DFT results

| Compound | Symmetry | Functional | Average QTAIM charge of Mg [e] | Average QTAIM charge of Pd [e] | Average QTAIM charge of Bi [e] |
|---|---|---|---|---|---|
| Bi1 Mg1 Pd6 | P4/mmm | r2SCAN | 1.61 | -0.40 | 0.76 |